First-principles data

ordered Ga0.5Al0.5Sb (P3m1)
functional: GGA-PBEsol
stiffness matrix element C33: 112.3 GPa
stiffness matrix element C44: 23.22 GPa
isotropic Poisson ratio (VRH): 0.266
estimated Vickers hardness (empirical correlation): 4.422 GPa
v_L (polycrystal): 4.337 km s⁻¹
speed of sound (shear waves, polycrystal): 2.450 km s⁻¹
experimental value: Ga0.5Al0.5Sb (alloy, F-43m): Knoop hardness = 335 kgf/mm² (polycrystal)

paraelectric TaLiO3
functional: r²SCAN
crystal density: 7.363 g/cc
average nearest-neighbor distance: 1.968 Å
a-axis lattice constant: 5.187 Å
unit-cell edge length c: 13.70 Å
mean distance between the tantalum site and the 6 closest atoms: 1.986 Å
experimental value: a = 5.22, c = 13.763 Å (trigonal); TaLiO3 (trigonal, R3c): density = 7.45 g/cm³ (single crystal, 298 K)